Calculated properties

formula, space group, system, functional, work function [eV]
cubic InZnY2, "Fm-3m, no. 225", "(110) surface plane, thickness t = 12.8 Å", r²SCAN, 3.74